- monoclinic HfO$_2$ [P2$_1$/c], Nb$_\text{Hf}$–N$_\text{O}$ center, charge -1, spin 1/2, on the O site with 4 Hf at a mean 2.20 Å, about C1 symmetry, nucleus: Nb with 6 O at 2.05 to 2.26 Å and 1 N at 2.12 Å, part of the defect and with the most spin: r²SCAN on HSE06 geometries (remark: not checked against measurements) C$_Q$(⁹³Nb) -115 MHz